Calculated properties

DFT-r2SCAN run on NbScLu2O7 in Cm, monoclinic, on the lattice of Lu2AlNbO7 (remark: doubtful: two programs disagree under PBEsol) finished: mean electron mass = 2.87 m_e
DFT (LDA) run on MgPb2Se3 in Immm, orthorhombic, +3% biaxial strain in the (001) plane finished: mean electron mass = 0.19 m_e